Calculations on orthorhombic Bi2 Sc5 [Cmcm, orthorhombic] with DFT (r2SCAN) yield a net spin moment (with spin-orbit coupling) of 0.65 μB per formula unit.
Calculations on orthorhombic Ca1 Mn1 O3 [Pnma, orthorhombic] with r2SCAN+U yield an elastic constant (C11) of 317 GPa, an elastic constant (C12) of 111 GPa, an elastic constant (C13) of 135 GPa, an elastic constant (C22) of 358 GPa, an elastic constant (C23) of 125 GPa and an elastic constant (C33) of 331 GPa.
Calculations on monoclinic C16H10AgClN2O4 [Pc, monoclinic] with r2SCAN+rVV10 shifted to the HSE06 gap yield an onset of direct absorption at 1 per μm of 3.07 eV, a calculated onset above band gap of 0.20 eV, an onset of direct absorption at 10 per μm of 3.20 eV, a direct absorption at 589 nm of 0.00 per μm and an efficiency of an ideal solar cell 0.5 μm thick by direct absorption of 4.1 %.
With DFT (r2SCAN), we obtain for DyCuSn [P63/mmc] a field gradient Vzz (Cu) of 4.03 ×10²¹ V/m², a field gradient's asymmetry (Cu) of 0.00, a quadrupole coupling size (Cu) of 21.4 MHz, a highest NQR line (Cu) of 10.7 MHz, a field gradient Vzz (Sn) of 3.23 ×10²¹ V/m² and a field gradient's asymmetry (Sn) of 0.00.
Calculations on tetragonal Al1 Pt5 Zr1 [P4/mmm, tetragonal] with DFT (r2SCAN) yield an absorption of a small sphere in water (400 to 700 nm) of 7.4 μm²/μm³ and an absorption of a small sphere in water (700 to 1350 nm) of 2.8 μm²/μm³.
Calculations on CaPd5Si3 [Pnma] with DFT (r2SCAN) yield a volume of 15.8 Å³/atom.
With r2SCAN+rVV10, we obtain for tetragonal Al3 Se8 Tl5 [P-42m, tetragonal] a volume of 26.6 Å³/atom.
With r2SCAN+rVV10, we obtain for triclinic C11H19Cl2NO3RuS2 [P-1, triclinic] an electrons per atom (filled shells, N 2p) of 3.2, a band centre from the valence band top (filled shells, N 2p) of -5.61 eV, an electrons per atom (filled shells, H 1s) of 0.6, a band centre from the valence band top (filled shells, H 1s) of -6.14 eV, an electrons per atom (filled shells, Ru 4d) of 7.0 and a band centre from the valence band top (filled shells, Ru 4d) of -1.69 eV.